{"compound": "stibnite (Sb2S3)", "system": "point defect Mo_Sb, Wyckoff position 4c, coordinated by 5 S at an average distance of 2.70 Å", "method": "r2SCAN+rVV10", "remark": "the spin is unsure", "local moment on the Mo atom (charge +1, in its PAW sphere) [μB]": 1.68, "local moment on the Mo atom (charge 0, in its PAW sphere) [μB]": 2.36, "local moment on the Mo atom (charge -2, in its PAW sphere) [μB]": 2.31}
{"compound": "cristobalite-like GeSe2", "space_group": "I-42d, no. 122", "system": "point defect Mo_i", "method": "r2SCAN+rVV10", "remark": "the spin is unsure; a lower state may be missing", "local moment on the Mo atom (charge +1, in its PAW sphere) [μB]": 1.05}